{"formula": "Ga₄PAs₂Sb", "sg": "#25", "xc": "r2SCAN", "remark": "without LO-TO splitting", "ω_max(Γ) [cm-1]": 354}
{"formula": "ZrGeSiO6", "sg": "P2", "xc": "SevenNet-l3i5 (machine-learned potential)", "remark": "without LO-TO splitting", "ω_max(Γ) [cm-1]": 1054}